{"compound": "w-AlN", "system": "scandium at the aluminum position (Sc_Al), uncharged", "method": "GGA-PBEsol", "smallest eigenvalue of the on-site force-constant matrix of Sc [eV/Å²]": 18.3, "middle eigenvalue of the on-site force-constant matrix of Sc [eV/Å²]": 23.4, "maximum principal value of the onsite force-constant tensor Φ_ii of the scandium atom [eV/Å²]": 23.4}